Calculations on H2 adsorbed on Si-terminated TaSi2(10-12) precovered with 9.2 Cl per nm² (1.53 nm² cell) with r2SCAN+rVV10//rev-vdW-DF2 (remark: may include a further rebuilding of the surface; the layer is metastable; a rough estimate, and no saddle) yield an energy barrier for the molecule to penetrate the adlayer, relative to the gas phase of 0.62 eV.
Calculations on Zn(C2H5)2(ads) on Ir(111) with an initial acetylacetonate coverage of 3.1 per nm² (1.61 nm² cell, acac: acetylacetonate) with r2SCAN+rVV10//rev-vdW-DF2 (remark: the layer has a lower arrangement that the search missed; the search may have missed a lower arrangement of the layer; a rough estimate, and no saddle) yield an energy barrier for the molecule to penetrate the adlayer, relative to the gas phase of 0.43 eV.
Calculations on Si2Cl6 adsorbed on Co/Si-terminated CoSi(100) precovered with 2.6 acac per nm² (1.56 nm² cell, acac: acetylacetonate) with rev-vdW-DF2 (remark: a rough estimate, and no saddle) yield an energy barrier for the molecule to penetrate the adlayer, relative to the gas phase of 1.61 eV.
With rev-vdW-DF2, we obtain for NbCl5 adsorbed on the CH3-precovered Si-terminated NbSi2(10-12) surface (6.5 CH3/nm²) (surface cell area 1.53 nm²) (remark: may include a further rebuilding of the surface; a rough estimate, and no saddle; the path's top lies elsewhere) an energy barrier for the molecule to penetrate the adlayer, relative to the gas phase of 0.69 eV.
Calculations on Cu(P(CH3)3)Cp adsorbed on Al-terminated θ-CuAl2(001) precovered with 6.0 C2H5 per nm² (surface cell area 1.83 nm²) with r2SCAN+rVV10//rev-vdW-DF2 (remark: the search may have missed a lower arrangement of the layer; a rough estimate, and no saddle; the path's top lies elsewhere) yield an energy barrier for the molecule to penetrate the adlayer, relative to the gas phase of 1.91 eV.
With rev-vdW-DF2, we obtain for SiH3CH3 adsorbed on Ru/Si-terminated CsCl-type RuSi(110) precovered with 8.2 CH3 per nm² (0.97 nm² cell) (remark: a rough estimate, and no saddle; the path's top lies elsewhere) an energy barrier for the molecule to penetrate the adlayer, relative to the gas phase of 0.45 eV.